Computed values

crystal  system  method  remark  result
an isolated pair of neutral Al and La atoms  lowest electronic state found, classical scattering by the repulsive part of the potential, Al striking La at rest, by laboratory energy  scalar-relativistic r²SCAN  not checked against measurements  elastic stopping cross section at 119 eV 146 eV Å²; elastic stopping cross section at 358 eV 243 eV Å²; elastic stopping cross section at 1194 eV 399 eV Å²; elastic stopping cross section at 3583 eV 568 eV Å²
Nb + Mo system (two neutral atoms in free space)  lowest-lying state found, classical elastic scattering, repulsive part of the interaction, Mo initially at rest, vs. Nb lab kinetic energy  scalar-relativistic r²SCAN  not checked against measurements  elastic stopping cross section at 197 eV 430 eV Å²; elastic stopping cross section at 590 eV 877 eV Å²; elastic stopping cross section at 1968 eV 1700 eV Å²; elastic stopping cross section at 5905 eV 2670 eV Å²
an isolated pair of neutral Fe and Hg atoms  lowest electronic state found, classical scattering by the repulsive part of the potential, Hg striking Fe at rest, by laboratory energy  scalar-relativistic r²SCAN  not checked against measurements  elastic stopping cross section at 459 eV 723 eV Å²; elastic stopping cross section at 1378 eV 1350 eV Å²; elastic stopping cross section at 4592 eV 2530 eV Å²; elastic stopping cross section at 13776 eV 4230 eV Å²
an isolated pair of neutral V and As atoms  lowest electronic state found, classical scattering by the repulsive part of the potential, V striking As at rest, by laboratory energy  scalar-relativistic r²SCAN  not checked against measurements  elastic stopping cross section at 168 eV 304 eV Å²; elastic stopping cross section at 504 eV 557 eV Å²; elastic stopping cross section at 1680 eV 935 eV Å²; elastic stopping cross section at 5040 eV 1420 eV Å²
Zn + Mo system (two neutral atoms in free space)  lowest-lying state found, classical elastic scattering, repulsive part of the interaction, Zn initially at rest, vs. Mo lab kinetic energy  scalar-relativistic r²SCAN  not checked against measurements  elastic stopping cross section at 247 eV 492 eV Å²; elastic stopping cross section at 740 eV 910 eV Å²; elastic stopping cross section at 2468 eV 1670 eV Å²; elastic stopping cross section at 7403 eV 2720 eV Å²
S + Cd system (two neutral atoms in free space)  lowest-lying state found, classical elastic scattering, repulsive part of the interaction, S initially at rest, vs. Cd lab kinetic energy  scalar-relativistic r²SCAN  not checked against measurements  elastic stopping cross section at 451 eV 600 eV Å²; elastic stopping cross section at 1352 eV 1110 eV Å²; elastic stopping cross section at 4506 eV 1980 eV Å²; elastic stopping cross section at 13519 eV 2870 eV Å²
B + Pt system (two neutral atoms in free space)  lowest-lying state found, classical elastic scattering, repulsive part of the interaction, B initially at rest, vs. Pt lab kinetic energy  scalar-relativistic r²SCAN  not checked against measurements  elastic stopping cross section at 1905 eV 476 eV Å²; elastic stopping cross section at 5714 eV 868 eV Å²; elastic stopping cross section at 19047 eV 1410 eV Å²; elastic stopping cross section at 57140 eV 1930 eV Å²
Ga + Rb system (two neutral atoms in free space)  lowest-lying state found, classical elastic scattering, repulsive part of the interaction, Rb initially at rest, vs. Ga lab kinetic energy  scalar-relativistic r²SCAN  not checked against measurements  elastic stopping cross section at 182 eV 382 eV Å²; elastic stopping cross section at 545 eV 686 eV Å²; elastic stopping cross section at 1816 eV 1260 eV Å²; elastic stopping cross section at 5447 eV 1980 eV Å²
Y + Au system (two neutral atoms in free space)  lowest-lying state found, classical elastic scattering, repulsive part of the interaction, Y initially at rest, vs. Au lab kinetic energy  scalar-relativistic r²SCAN  not checked against measurements  elastic stopping cross section at 322 eV 708 eV Å²; elastic stopping cross section at 965 eV 1400 eV Å²; elastic stopping cross section at 3215 eV 2730 eV Å²; elastic stopping cross section at 9646 eV 4520 eV Å²
an isolated pair of neutral F and Mo atoms  lowest electronic state found, classical scattering by the repulsive part of the potential, Mo striking F at rest, by laboratory energy  scalar-relativistic r²SCAN  not checked against measurements  elastic stopping cross section at 605 eV 449 eV Å²; elastic stopping cross section at 1815 eV 820 eV Å²; elastic stopping cross section at 6050 eV 1420 eV Å²; elastic stopping cross section at 18151 eV 1950 eV Å²
Ne + Sn system (two neutral atoms in free space)  lowest-lying state found, classical elastic scattering, repulsive part of the interaction, Sn initially at rest, vs. Ne lab kinetic energy  scalar-relativistic r²SCAN  not checked against measurements  elastic stopping cross section at 117 eV 100 eV Å²; elastic stopping cross section at 351 eV 180 eV Å²; elastic stopping cross section at 1170 eV 292 eV Å²; elastic stopping cross section at 3510 eV 412 eV Å²
an isolated pair of neutral I and Os atoms  lowest electronic state found, classical scattering by the repulsive part of the potential, Os striking I at rest, by laboratory energy  scalar-relativistic r²SCAN  not checked against measurements  elastic stopping cross section at 250 eV 692 eV Å²; elastic stopping cross section at 750 eV 1370 eV Å²; elastic stopping cross section at 2499 eV 2620 eV Å²; elastic stopping cross section at 7497 eV 4420 eV Å²
B + Ti system (two neutral atoms in free space)  lowest-lying state found, classical elastic scattering, repulsive part of the interaction, Ti initially at rest, vs. B lab kinetic energy  scalar-relativistic r²SCAN  not checked against measurements  elastic stopping cross section at 123 eV 67.7 eV Å²; elastic stopping cross section at 368 eV 112 eV Å²; elastic stopping cross section at 1226 eV 154 eV Å²; elastic stopping cross section at 3678 eV 180 eV Å²
Mn + La system (two neutral atoms in free space)  lowest-lying state found, classical elastic scattering, repulsive part of the interaction, La initially at rest, vs. Mn lab kinetic energy  scalar-relativistic r²SCAN  not checked against measurements  elastic stopping cross section at 140 eV 228 eV Å²; elastic stopping cross section at 419 eV 450 eV Å²; elastic stopping cross section at 1396 eV 846 eV Å²; elastic stopping cross section at 4187 eV 1350 eV Å²
an isolated pair of neutral Br and Zr atoms  lowest electronic state found, classical scattering by the repulsive part of the potential, Br striking Zr at rest, by laboratory energy  scalar-relativistic r²SCAN  not checked against measurements  elastic stopping cross section at 188 eV 452 eV Å²; elastic stopping cross section at 563 eV 828 eV Å²; elastic stopping cross section at 1876 eV 1440 eV Å²; elastic stopping cross section at 5628 eV 2280 eV Å²
B + I system (two neutral atoms in free space)  lowest-lying state found, classical elastic scattering, repulsive part of the interaction, B initially at rest, vs. I lab kinetic energy  scalar-relativistic r²SCAN  not checked against measurements  elastic stopping cross section at 1274 eV 545 eV Å²; elastic stopping cross section at 3822 eV 881 eV Å²; elastic stopping cross section at 12740 eV 1330 eV Å²; elastic stopping cross section at 38219 eV 1670 eV Å²
Ni + Te system (two neutral atoms in free space)  lowest-lying state found, classical elastic scattering, repulsive part of the interaction, Te initially at rest, vs. Ni lab kinetic energy  scalar-relativistic r²SCAN  not checked against measurements  elastic stopping cross section at 146 eV 271 eV Å²; elastic stopping cross section at 438 eV 527 eV Å²; elastic stopping cross section at 1460 eV 962 eV Å²; elastic stopping cross section at 4380 eV 1530 eV Å²
an isolated pair of neutral He and Os atoms  lowest electronic state found, classical scattering by the repulsive part of the potential, Os striking He at rest, by laboratory energy  scalar-relativistic r²SCAN  not checked against measurements  elastic stopping cross section at 4853 eV 329 eV Å²; elastic stopping cross section at 14558 eV 532 eV Å²; elastic stopping cross section at 48527 eV 774 eV Å²; elastic stopping cross section at 145580 eV 933 eV Å²
Co + Te system (two neutral atoms in free space)  lowest-lying state found, classical elastic scattering, repulsive part of the interaction, Te initially at rest, vs. Co lab kinetic energy  scalar-relativistic r²SCAN  not checked against measurements  elastic stopping cross section at 146 eV 276 eV Å²; elastic stopping cross section at 439 eV 529 eV Å²; elastic stopping cross section at 1462 eV 953 eV Å²; elastic stopping cross section at 4386 eV 1520 eV Å²
H + Zr system (two neutral atoms in free space)  lowest-lying state found, classical elastic scattering, repulsive part of the interaction, H initially at rest, vs. Zr lab kinetic energy  scalar-relativistic r²SCAN  not checked against measurements  elastic stopping cross section at 9150 eV 219 eV Å²; elastic stopping cross section at 27450 eV 297 eV Å²; elastic stopping cross section at 91500 eV 325 eV Å²; elastic stopping cross section at 274500 eV 308 eV Å²
an isolated pair of neutral Cr and Os atoms  lowest electronic state found, classical scattering by the repulsive part of the potential, Cr striking Os at rest, by laboratory energy  scalar-relativistic r²SCAN  not checked against measurements  elastic stopping cross section at 127 eV 167 eV Å²; elastic stopping cross section at 382 eV 336 eV Å²; elastic stopping cross section at 1273 eV 658 eV Å²; elastic stopping cross section at 3820 eV 1090 eV Å²
Ti + Ni system (two neutral atoms in free space)  lowest-lying state found, classical elastic scattering, repulsive part of the interaction, Ni initially at rest, vs. Ti lab kinetic energy  scalar-relativistic r²SCAN  not checked against measurements  elastic stopping cross section at 182 eV 268 eV Å²; elastic stopping cross section at 545 eV 497 eV Å²; elastic stopping cross section at 1816 eV 904 eV Å²; elastic stopping cross section at 5447 eV 1400 eV Å²
C + S system (two neutral atoms in free space)  lowest-lying state found, classical elastic scattering, repulsive part of the interaction, S initially at rest, vs. C lab kinetic energy  scalar-relativistic r²SCAN  not checked against measurements  elastic stopping cross section at 137 eV 107 eV Å²; elastic stopping cross section at 412 eV 164 eV Å²; elastic stopping cross section at 1375 eV 222 eV Å²
an isolated pair of neutral O and Ca atoms  lowest electronic state found, classical scattering by the repulsive part of the potential, O striking Ca at rest, by laboratory energy  scalar-relativistic r²SCAN  not checked against measurements  elastic stopping cross section at 140 eV 117 eV Å²; elastic stopping cross section at 420 eV 209 eV Å²; elastic stopping cross section at 1399 eV 319 eV Å²; elastic stopping cross section at 4198 eV 381 eV Å²